## surface reaction ScBr3(ads) + H(ads) → ScBr2(ads) + HBr(ads) on Al/Sc-terminated Al3Sc(111)
rev-vdW-DF2 results
remark: this method missed its lab check; no saddle, and the path may rise further; the top lies below the separated reactants or products
E_max(proposed path) − ΣE(separately adsorbed reactants): 2.44 eV

## surface reaction MoCl* + H* → Mo* + HCl* on the Si-terminated tetragonal MoSi2(112) surface
rev-vdW-DF2 results
remark: this method missed its lab check; no saddle was found on the path; the top lies below the separated reactants or products
E_max(proposed path) − ΣE(separately adsorbed reactants): 2.37 eV

## step acac + O → CH3C(O)CHC(CH2)O + OH with all species adsorbed on nickel (111), acac: acetylacetonate
optB88-vdW//rev-vdW-DF2 results
remark: the same calculation in rev-vdW-DF2 missed its lab check; no saddle was found on the path
E_max(proposed path) − ΣE(separately adsorbed reactants): 0.96 eV

## the reaction RhCp(CO)2* + H* → Rh(CO)2* + CpH* on Rh(111) precovered with 12.7 H per nm², 1.57 nm² cell
rev-vdW-DF2 results
remark: this method missed its lab check on clean surfaces' barriers; the barrier may be too high, as the path starts above the reactants' lowest state; no saddle was found on the path
E_max(proposed path) − ΣE(separately adsorbed reactants): 2.43 eV

## AlI* + H* → Al* + HI* on Al/Co-terminated CoAl(110)
RPBE//rev-vdW-DF2 results
remark: no saddle, and the path may rise further; the top lies below the separated reactants or products
E_max(proposed path) − ΣE(separately adsorbed reactants): 2.20 eV

## formation of adsorbed HI from TiI* and H*, leaving Ti*, on N/Ti-terminated TiN(100)
RPBE//rev-vdW-DF2 results
remark: no saddle, and the path may rise further; the top lies below the separated reactants or products
E_max(proposed path) − ΣE(separately adsorbed reactants): 2.08 eV

## AlF* + H* → Al* + HF* on Al/Ni-terminated NiAl(110)
RPBE//rev-vdW-DF2 results
remark: no saddle was found on the path; the top lies below the separated reactants or products
E_max(proposed path) − ΣE(separately adsorbed reactants): 2.24 eV

## the reaction acac* + HI* → Hacac* + I* on Co(0001), Hacac: acetylacetone (enol), acac: acetylacetonate
optB88-vdW//rev-vdW-DF2 results
remark: the same calculation in rev-vdW-DF2 missed its lab check; no saddle, as the path falls straight to the products
E_max(proposed path) − ΣE(separately adsorbed reactants): 0.07 eV

## the reaction ZnBr* + H* → Zn* + HBr* on W(110)
RPBE//rev-vdW-DF2 results
remark: a lower path, on which other bonds change too, may exist; no saddle, and the path may rise further; the top lies below the separated reactants or products
E_max(proposed path) − ΣE(separately adsorbed reactants): 1.89 eV

## surface reaction Al(CH3)2(ads) + RhCl3(ads) → Al(CH3)2Cl(ads) + RhCl2(ads) on Al/Rh-terminated RhAl(110)
optB88-vdW//rev-vdW-DF2 results
remark: the same calculation in rev-vdW-DF2 missed its lab check; close to its periodic image, so may depend on the cell's size; no saddle, as the path falls straight to the products; the top lies below the separated reactants or products
E_max(proposed path) − ΣE(separately adsorbed reactants): -0.30 eV

## surface reaction WBr* + H* → W* + HBr* on the Si-terminated tetragonal WSi2(112) surface
RPBE//rev-vdW-DF2 results
remark: no saddle was found on the path; the top lies below the separated reactants or products
E_max(proposed path) − ΣE(separately adsorbed reactants): 2.90 eV

## *MoO2Br2 + *H → *MoO2Br + *HBr on Mo(111)
rev-vdW-DF2 results
remark: this method missed its lab check; probably too high; no saddle, and the path may rise further
E_max(proposed path) − ΣE(separately adsorbed reactants): 2.31 eV

## step HI* + O* → OH* + I* on the (111) facet of Cu
r²SCAN+rVV10//rev-vdW-DF2 results
remark: the same calculation in rev-vdW-DF2 missed its lab check; probably too high; no saddle, as the path falls straight to the products; the top lies below the separated reactants or products
E_max(proposed path) − ΣE(separately adsorbed reactants): -0.17 eV

## reaction TiBr4* + SiI3* → TiBr3* + SiBrI3* on Si-terminated TiSi(210) (axes b < c < a)
RPBE//rev-vdW-DF2 results
remark: an adsorbate has partly split; close to its periodic image, so may depend on the cell's size; a lower path, on which other bonds change too, may exist; a much lower path may exist; no saddle was found on the path
E_max(proposed path) − ΣE(separately adsorbed reactants): 1.67 eV

## elementary step *H2O + *O → 2 *OH on the Al-terminated (100) surface of RuAl
rev-vdW-DF2 results
remark: this method missed its lab check; no saddle, as the path falls straight to the products
E_max(proposed path) − ΣE(separately adsorbed reactants): 0.00 eV

## formation of Mo(NH)Br* and HBr* from Mo(NH)Br2* and H* on the (001) facet of β-Mo2N terminated by both molybdenum and nitrogen
rev-vdW-DF2 results
remark: this method missed its lab check; close to its periodic image, so may depend on the cell's size; probably too high; no saddle, and the path may rise further
E_max(proposed path) − ΣE(separately adsorbed reactants): 2.17 eV

## step NH3* + O* → NH2* + OH* on Ru(0001) with a preadsorbed O coverage of 7.9 nm⁻², 1.02 nm² surface supercell
RPBE//rev-vdW-DF2 results
remark: a lower minimum lies just before the saddle; no saddle was found on the path
E_max(proposed path) − ΣE(separately adsorbed reactants): 1.20 eV

## step in which adsorbed AlH(CH3)2I and adsorbed TaI4 react to give adsorbed Ta(CH3)I4 and adsorbed AlH(CH3)I on Al-terminated Al3Ta(110)
optB88-vdW//rev-vdW-DF2 results
remark: the same calculation in rev-vdW-DF2 missed its lab check; a lower path, on which other bonds change too, may exist; no saddle, as the path falls straight to the products
E_max(proposed path) − ΣE(separately adsorbed reactants): 1.70 eV

## elementary step *NH3 + *O → *NH2 + *OH on the Si-terminated (011) surface of PtSi (b < a < c setting)
rev-vdW-DF2 results
remark: this method missed its lab check; the surface itself rearranges; no saddle, as the path falls straight to the products; the top lies below the separated reactants or products
E_max(proposed path) − ΣE(separately adsorbed reactants): -0.31 eV

## IrH* + H* -> Ir* + H2* on iridium(111)
RPBE//rev-vdW-DF2 results
remark: probably too high; no saddle, and the path may rise further; the top lies below the separated reactants or products
E_max(proposed path) − ΣE(separately adsorbed reactants): 0.87 eV

## the reaction Ta(NH2)Br* + H* → Ta(NH2)* + HBr* on N-terminated ε-TaN(10-11)
rev-vdW-DF2 results
remark: this method missed its lab check; probably too high; no saddle, and the path may rise further
E_max(proposed path) − ΣE(separately adsorbed reactants): 3.35 eV

## reaction HI* + O* → OH* + I* on Ru/Si-terminated CsCl-type RuSi(110)
RPBE//rev-vdW-DF2 results
remark: no saddle was found on the path
E_max(proposed path) − ΣE(separately adsorbed reactants): 0.02 eV

## reaction HI* + O* → OH* + I* on Si-terminated MnP-type RhSi(011) (axes b < a < c)
r²SCAN+rVV10//rev-vdW-DF2 results
remark: the same calculation in rev-vdW-DF2 missed its lab check; probably too high; no saddle, as the path falls straight to the products; the top lies below the separated reactants or products
E_max(proposed path) − ΣE(separately adsorbed reactants): -0.02 eV

## reaction NH3* + F* → NH2* + HF* on Si-terminated NiSi2(111)
rev-vdW-DF2 results
remark: this method missed its lab check; no saddle was found on the path; the top lies below the separated reactants or products
E_max(proposed path) − ΣE(separately adsorbed reactants): 0.99 eV